Calculated properties

Formula & Symmetry & Method & Remark & Result \\
\hline
cubic Ba$_{2}$InO$_{6}$Os & Fm$\bar{3}$m, no. 225 & PBEsol & not the ground state & bulk modulus B$_{0}$ 159 GPa \\
tetragonal HfO$_{4}$Sn & P$\bar{4}$m2, no. 115 & PBEsol & - & calculated density 8.884 g cm⁻³; average nearest-neighbour interatomic distance 2.039 Å; lattice constant a 3.563 Å; c 5.318 Å; mean Sn-site bond distance (CN = 4) 2.045 Å \\